Q: What does RPBE + transition-state theory with a kT/h prefactor give for an As DB (backed by 2 Ga) near the Al2O3/GaAs(001) interface (As-terminated GaAs) (0.7 Å into the GaAs from interface 1, the upper As-terminated (001) face of GaAs against Al2O3, total charge 0, reaction: among the atoms of As• + NH3, a step that breaks As-As, Al-N and N-H and forms As-N, As-H and Al-N) (remark: one path at one site in one model; a more direct path may be much lower; not checked against measurements)?
A: The log10(k_f/s⁻¹) with zero-point energy correction at 125 °C is -13.6, the log10(k_f/s⁻¹) with zero-point energy correction at 400 °C is -2.6, the log10 of the ZPE-corrected reverse rate constant in s⁻¹ at 125 °C is -6.4 and the log10 of the ZPE-corrected reverse rate constant in s⁻¹ at 400 °C is 1.7.

Q: What does binary-encounter-Bethe (BEB) theory on Hartree-Fock orbitals with an ωB97M-V threshold give for gaseous CoI (name: cobalt monoiodide) (remark: not checked against measurements)?
A: The total ionisation cross section σ_ion for 200 eV electrons is 6.94 Å², the total ionisation cross section σ_ion for 500 eV electrons is 4.24 Å² and the total ionisation cross section σ_ion for 1000 eV electrons is 2.64 Å².

Task: estimate the LAK on r²SCAN geometries result for tungsten-doped α-Ga2O3 (R-3c), 6.25% Ga-site substitution, 2.6×10²¹ cm⁻³ (periodic array of neutral dopants, at the undoped r2SCAN lattice, no spin-orbit coupling) (remark: not checked against measurements; other states lie between the host-like edges).
Answer: calculated shift in bandgap energy from the undoped to the doped crystal (host-like band edges) 0.257 eV

Q: What does r2SCAN give for diffusion of the pair of substitutional Sn and a vacancy on Si sites in bulk C54 TiSi2 (remark: not checked against measurements)?
A: The migration activation energy is 0.79 eV.

Q: What does PBEsol ΔSCF on r²SCAN+rVV10 geometries give for a Cl atom (bonded to Ga of the surface) of reacted HCl (split into Cl (on Ga) and H (on N)) on clean GaN(10-10) (coverage 1.01 per nm²) (remark: its lab check passed, but had no case like this; other products may be lower)?
A: The Cl 2p3/2 core-level binding energy (CLBE, from the surface's pre-adsorption vacuum level, aligned to one measured peak) is 203.41 eV.

Q: What does r²SCAN+rVV10 give for the band of the torsion of OH bonded to Hf (mixed with the antisymmetric Hf-O stretch of OH bonded to two Hf; the lower in wavenumber of 2 such; one mode per cell) on amorphous HfO2 surface with 6.7 OH groups per nm² (1.2 nm² cell) (remark: such values missed their lab check in r2SCAN+rVV10; one small patch, and a learned potential made the glass; less sure, as it couples to atoms that were held)?
A: The harmonic frequency ω is 382 cm-1.

Q: What does r²SCAN+rVV10 give for P (elemental phosphorus) (Cmce) (black-phosphorus-type structure, axes a < c < b, in tension along [001], other stresses relaxed)?
A: The small-strain Young's modulus is 51 GPa.

Task: estimate the HSE06 ΔSCF on r²SCAN+rVV10 geometries result for a Cl atom (bonded to Si of the surface; one of 2 alike) of reacted WCl5 (split into Cl3W (on Si) and 2 × Cl (on Si)) on bare Si(100), with buckled dimers (p(2×2)) (coverage 0.85 per nm²) (remark: its lab check passed, but had no case like this; other products may be lower).
Answer: Cl 2p3/2 core-level binding energy (CLBE, from the surface's pre-adsorption vacuum level, aligned to one measured peak) 204.00 eV

Q: What does RPBE//r²SCAN+rVV10 give for the etch step (*Ge)GeH2(OH) + H2O(g) → *GeH + GeH2(OH)2(g) (H2O breaking the last Ge-Ge back bond) on Ge(111):H (1 H per top Ge) (1.25 nm² cell) (remark: not checked against measurements)?
A: The energy of adsorption before reaction (negative = favourable) is 0.02 eV, the E(separated products) − E(separated reactants) is 0.05 eV, the reaction energy ΔE_r (free reactants to adsorbed products, desorption excluded) is 0.25 eV and the desorption energy of the gas-phase product is -0.20 eV.

Q: What does LAK on r²SCAN geometries give for a Ga atom (bonded to 4 O at 1.85 to 1.91 Å) in amorphous mixed oxide of indium, gallium and zinc in the atomic proportions 3:1:1 (defect-free, quenched sample 8) (remark: such values missed their lab check; a learned potential made the glass; the sign means little, as η is near 1)?
A: The NQCC C_Q for Ga-71 is -14.6 MHz.

Task: estimate the r2SCAN result for Ga-on-Si substitution near the SiO2/polar GaN interfaces (1.3 Å into the amorphous SiO2 from interface 2, the N face, (000-1), of GaN against SiO2, at a site bonded to 1 N + 3 O) (remark: one site in one model; a metastable level in HSE06; the same calculation in HSE06 missed its lab check).
Answer: E(0/-1) − E_V, with E_V of GaN 0.24 eV

Task: estimate the r²SCAN+rVV10 result for the band of the O-H stretch of OH bonded to two Zn (one mode per cell) at the reacting site before the step O-H* + O-ZnEt* → (O)2Zn* + C2H6 (earlier: ZnEt2 binds at O-H and loses Et as C2H6) on amorphous InGaZnO4 surface with 6.9 OH groups per nm² (1.2 nm² cell) (remark: not checked against measurements; one small patch, and a learned potential made the glass).
Answer: IR intensity per cell with the field normal to the surface 11 km/mol

Q: What does r2SCAN give for ZrO2 in the antipolar Pbca structure, dual-substituted on the cation sublattice with 6.25% Ge and 6.25% Ti (stress-free, one quasi-random Zr28Ge2Ti2O64 cell) (remark: not checked against measurements)?
A: The shortest pseudocubic lattice parameter is 5.010 Å, the intermediate pseudocubic lattice constant is 5.077 Å and the largest pseudocubic lattice parameter is 5.224 Å.

Task: estimate the r2SCAN result for an In atom (bonded to 6 O; to 5 O without the defect; 3.99 Å from the defect) at an O vacancy holding one H (charge -1; as H on metal; the missing O was bonded to 3 In and 1 Ga; nearest metals Ga at 1.8 Å, In at 2.2 Å, In at 2.4 Å, In at 2.7 Å and Ga at 2.8 Å) in amorphous In-Ga oxide (In:Ga = 1:2) (remark: such values missed their lab check, which had only other elements; a learned potential made the glass; metals trap two of the electrons, and in HSE06 such forms are almost never as stable as charge +1; includes a lasting rearrangement of the glass).
Answer: nuclear quadrupole interaction constant C_Q(¹¹⁵In) 77 MHz and asymmetry parameter η of the electric field gradient tensor 0.71

Q: What does rev-vdW-DF2//r²SCAN+rVV10 give for the reaction N-SiH2Me* + NH3 → N-SiHMe(NH2)* + H2 (co-reactant's ligand exchange; following N-H* + SiH3Me → N-SiH2Me* + H2; the grafted Si is bonded to one NH of the surface) on (0001) surface of β-Si3N4 covered with NH2 (6.0 nm⁻²) and NH (6.0 nm⁻²) (1.50 nm² cell) (remark: r2SCAN+rVV10 missed its lab check on barriers)?
A: The E_a (from the adsorbed state) is 1.50 eV, the energy of the transition state with respect to the infinitely separated reactants is 1.24 eV, the backward activation energy from the adsorbed product complex is 1.74 eV and the overall barrier E_b (biggest climb from any state to a downstream state, up to and including desorption) is 1.50 eV.

Q: What does r²SCAN+rVV10 on rev-vdW-DF2 geometries give for an ordered monolayer of the carboxylic acid C12H25NO2 (R-COOH → RCOO* + H*, R = 11-aminoundecyl, H* on a surface anion) on clean wz-ZnO(10-10) surface (4.47 molecules per nm², 3 per cell) (remark: not checked against measurements)?
A: The per-molecule reaction energy ΔE_r (from the uncoated surface and gaseous reactant, ΔE_r < 0 favorable) is -3.07 eV.